Compound	Symmetry	Case	Functional	Remark	Result	experiment
CoFe6PtRh(01-12) surface	P-3m1	-	r2SCAN meta-GGA	-	surface formation energy 2.44 J m⁻²	-
OsRuTi2	Fm-3m	-	r2SCAN meta-GGA	-	shear modulus 132 GPa; Young's modulus 337 GPa	-
CoFeSe3	C2/m	-	r2SCAN+rVV10	the magnetic order is undecided	maximum magnetic moment on an individual atom 3.42 Bohr magnetons; volume magnetization μ_0M 0.16 T; magnitude of the spin polarization at the Fermi level 79 %; energy gain of the FM state over the most stable alternative spin configuration -107 meV per magnetic atom	-
Ni2GeO4	Fd-3m	-	PBEsol+DMFT at 600 K, paramagnetic	-	largest single-axis instantaneous local moment from dynamical mean-field theory 1.91 Bohr magnetons; largest long-lived local moment along one axis in paramagnetic DMFT 1.88 Bohr magnetons; E_g (DMFT, paramagnetic) 4.2 eV	-
Ge6In6Li6Sr	R-3m	ISPIN = 1	r2SCAN meta-GGA	-	formation energy from the elements -0.34 eV per atom	-
Pb2SSe2SnSrTe	Pmmm	-	r2SCAN+rVV10	-	ρ_calc 6.55 g cm⁻³; atomisation energy per atom 3.75 eV per atom; density of states at the Fermi energy 0.006 per eV per atom	-
HfMo2O5	C2/c	-	r2SCAN meta-GGA	-	formation energy from the elements -2.56 eV per atom	-
Ge3N4Zn3	P-3m1	-	r2SCAN meta-GGA	-	formation energy from the elements 0.08 eV per atom	-
La2MnNiO6	P-62c	-	the RPA on the spins' coupling (on r2SCAN+U's orbitals)	-	FM stabilisation energy in the random-phase approximation (RPA) -44 meV per magnetic atom	-
In2Ti5W3	P4/mmm	-	r2SCAN meta-GGA	-	ρ_calc 9.76 g cm⁻³; decomposition energy (negative if stable) 53 meV/atom; atomisation energy per atom 5.35 eV per atom; density of states at the Fermi energy 0.63 per eV per atom	-
SiTe2	I-42d	-	r2SCAN+rVV10	-	ρ_calc 4.73 g cm⁻³; atomisation energy per atom 3.35 eV per atom	SiTe2 (phase not stated): density = 4.39 g/cm³
GaO4Rb2Tl	I-4	-	r2SCAN meta-GGA	-	formation energy from the elements -1.54 eV per atom	-
FePd3Sb4Sc4(310) surface	P-43m	-	r2SCAN+rVV10	-	surface formation energy 1.55 J m⁻²	-
BeCu2O3	P-4m2	-	r2SCAN+U	-	shear modulus 42 GPa; Young's modulus 117 GPa	-
Pd2VSe4	Pbam	-	r2SCAN meta-GGA	-	calculated E_gap 0.00 eV	-
CoMnNaRbSe3	P21/m	-	r2SCAN meta-GGA	-	calculated E_gap 0.83 eV	-
Nb2Tc	I4/mmm	(211) surface	r2SCAN meta-GGA	-	E_vac − E_F 3.71 eV	-
CoTe5Ti2	P-3m1	-	r2SCAN+rVV10	-	maximum magnetic moment on an individual atom 2.13 Bohr magnetons; volume magnetization μ_0M 0.06 T; magnitude of the spin polarization at the Fermi level 8 %	-
HfSe3Ti	R3m	-	r2SCAN+rVV10	-	V/N 22.1 Å³ per atom	-
LaPtSb	F-43m	-	QSGW	-	QSGW direct band gap 0.69 eV	-
trigonal CTi2	R-3m	ISPIN = 1	r2SCAN meta-GGA	-	ρ_calc 4.52 g cm⁻³; atomisation energy per atom 6.39 eV per atom; density of states at the Fermi energy 0.671 per eV per atom	-
C3Mo2Ti2	C2/m	-	r2SCAN meta-GGA	-	net magnetization 0.00 μB per atom	-
HfMoO6Zn	P21/c	-	r2SCAN meta-GGA	-	formation energy from the elements -2.51 eV per atom	-
AlScSe5Zn2(10-11) surface	R3m	-	r2SCAN+rVV10	-	surface formation energy 0.37 J m⁻²	-